First-principles data

| formula | case | theory | remark | Bader charge of Ga (ground state) [e] | Bader charge of Ga (with the core hole, counting its charge) [e] |
|---|---|---|---|---|---|
| clean β-Ga₂O₃(010) surface | surface Ga atom (bonded to 3 O, and to Cl of the adsorbate; 0.1 Å above the adsorbate-free surface's top heavy atom; Ga-O 1.77 to 1.91 Å, Ga-adsorbate Cl 2.31 Å; one of 2 alike) beside reacted HfCl4 (split into Cl3Hf (on Ga and O) and Cl (on Ga)), surface coverage 0.73 nm⁻² | r²SCAN on r²SCAN+rVV10 geometries | the surface is metastable, as it has a lower form; other products may be lower | 1.84 | 2.19 |